{"formula": "VS₃", "sg": "P2₁/m", "xc": "r2SCAN+rVV10", "atomic volume [Å³/atom]": 18}
{"formula": "SrMn(CO3)2", "sg": "R-3", "xc": "r2SCAN+U", "atomic volume [Å³/atom]": 12}